First-principles data

Task: estimate the Stillinger-Weber (force field) result for Cd3Hg3Zn2Se8 [Cmm2, #35] (+2.4% biaxial strain in the (001) plane) (remark: without LO-TO splitting).
Answer: highest-frequency Γ mode without LO–TO splitting 291 cm^-1